According to PBE, a sheet of MnI2 (-1% uniaxial strain along a shortest lattice vector) has a VBM depth below vacuum of 5.22 eV.